With r2SCAN+SOC, we obtain for intermetallic Fe<sub>2</sub>Ni<sub>2</sub>Ga [R-3m] a spin-only saturation magnetization μ₀M_s of 1.33 T.